| Crystal | Space group | Method | Remark | Total magnetic moment per atom [μB/atom] |
|---|---|---|---|---|
| AuScS$_{2}$ | R$\bar{3}$m | r²SCANh | - | 0.00 |
| crednerite CuMnO$_{2}$ | - | DFT (r2SCAN) | - | 0.00 |
| Ag$_{2}$MoBr$_{6}$ | P$\bar{3}$1c | r²SCAN+rVV10 | - | 0.22 |
| Zr2SnO5 | Pmmn | DFT (r2SCAN) | - | 0.00 |
| Si$_{3}$TeS$_{2}$ | P3m1 | vdW-DF3-opt2 | - | 0.00 |
| HfZr$_{2}$Mn$_{9}$ | P3m1 | DFT (r2SCAN) | - | 0.00 |
| Rb$_{3}$Au$_{3}$I$_{8}$ | C2/c | r²SCAN+rVV10 | - | 0.00 |
| ZrCuAu | I4mm | DFT (r2SCAN) | the magnetic order is undecided | 0.12 |
| Mg$_{4}$AgIn$_{7}$ | C2/m | r²SCAN+rVV10 | - | 0.00 |
| MgHf | P4/nmm | DFT (r2SCAN) | - | 0.00 |
| Mg2GeSiN4 | I-4 | DFT (r2SCAN) | - | 0.00 |
| PbGa$_{2}$O$_{4}$ | Ama2 | hybrid DFT (HSE06) | - | 0.00 |
| NbIrSi | Pnma | DFT (r2SCAN) | - | 0.00 |
| Ca$_{2}$Bi$_{2}$Se$_{5}$ | P$\bar{3}$m1 | hybrid DFT (HSE06) | - | 0.00 |
| Rh3B | Cmcm | DFT (r2SCAN) | - | 0.31 |
| TcGe63 | P-43m | DFT (r2SCAN) | the magnetic order is undecided | 0.02 |
| KSn(SO$_{4}$)F | P$\bar{1}$ | r²SCAN+rVV10 | - | 0.00 |
| cubic antiperovskite K$_{3}$OBr | - | DFT (r2SCAN) | - | 0.00 |
| Pr$_{2}$Zn | I4/mmm | DFT (r2SCAN) | 4f moments left out | 0.26 |
| full-Heusler Ru$_{2}$TaGa | - | r²SCAN+rVV10 | - | 0.00 |
| CuGa$_{5}$Se$_{8}$ | C2 | DFT (r2SCAN) | - | 0.00 |
| GdMnO$_{4}$ | I4$_{1}$/amd | DFT (r2SCAN) | - | 0.00 |
| NbNi$_{2}$B$_{2}$ | Pmmn | DFT (r2SCAN) | the magnetic order is undecided | 0.00 |
| NaSr$_{2}$O | Cmme | DFT (r2SCAN) | - | 0.00 |
| Ag$_{8}$In$_{8}$Te$_{15}$Br | C2 | HSEsol | - | 0.00 |
| K$_{2}$TiO$_{3}$ | Cmcm | hybrid DFT (HSE06) | - | 0.00 |
| 2H-LiNbS$_{2}$ | - | r²SCANh | - | 0.00 |
| Cd$_{31}$WSe$_{32}$ | Pm$\bar{3}$m | DFT (r2SCAN) | the magnetic order is undecided | 0.00 |
| Ag$_{2}$Au$_{2}$Zn | C2/c | DFT (r2SCAN) | - | 0.00 |
| BaPbTi$_{2}$O$_{6}$ | Amm2 | hybrid DFT (HSE06) | - | 0.00 |
| YHf$_{3}$N$_{4}$ | Pm$\bar{3}$m | r²SCAN+rVV10 | - | 0.00 |
| Th$_{2}$S$_{3}$ | C2/m | r²SCAN+rVV10 | - | 0.00 |